According to DFT-r2SCAN, Fe2CoNiPt2 in Fdd2 has a density of 13.27 g/cm³, an energy above competing phases of 74 meV/atom, a cohesive energy of 5.21 eV/atom and a states at Fermi level of 0.61 per eV per atom. According to r²SCAN+rVV10, CsLaTe2 in R-3m has a shear modulus of 15 GPa and a Young's modulus of 39 GPa.